Calculated properties

PET-MAD-S 1.6 (machine-learned potential) predicts that Al4PN3 (P-43m) has an energy of formation of -1.13 eV per atom.